Calculated properties

In<sub>4</sub>SiGe<sub>3</sub>O<sub>14</sub> (R-3m) by HSE06 -> computed bandgap 3.14 eV
ZrCoAs (F-43m), +2.4% biaxial strain in the (001) plane by HSE06 -> lowest zone-center optical phonon frequency (negative if imaginary) 202.4 cm^-1
Zr<sub>2</sub>V<sub>2</sub>CN<sub>3</sub> (Cmmm) by PET-OMat-S (machine-learned potential) -> V/N 10.9 A^3/atom
HfZr3CN3 (P3m1) by r2SCAN-L (remark: doubtful: it includes the strain energy of another functional's geometry) -> enthalpy of formation -1.59 eV atom⁻¹